Calculated properties

1. orthorhombic Ga₃PSe₃ (C222₁): r2SCAN+rVV10 volume 23.1 Å^3/atom
2. orthorhombic ZnBeSe₂ (Pmn2₁): r²SCAN volume 19.9 Å^3/atom
3. triclinic CsSe₄S₅ (P-1): r2SCAN+rVV10 volume 30.7 Å^3/atom
4. orthorhombic Mg₇Cd₃Zn₂As₈ (Pmm2): r²SCAN volume 23.7 Å^3/atom